DFT results

[transition-state theory on rev-vdW-DF2//r²SCAN+rVV10] dried amorphous SiO2 with 1.4 × 10¹⁴ free OH/cm² and strained, exposed surface Si, reaction Si3H8 → SiH2(SiH3)* + SiH3* (opening one of the surface's Si-O bonds), 1.45 nm² cell, gas at 10 Pa (remark: this method missed its lab check on sticking probabilities; one patch of a glass that a learned potential made; the slab has a lower form; with estimated vibrations): log10 k_fwd (k_fwd in s⁻¹, adsorbed reactant) at 250 °C = 1.3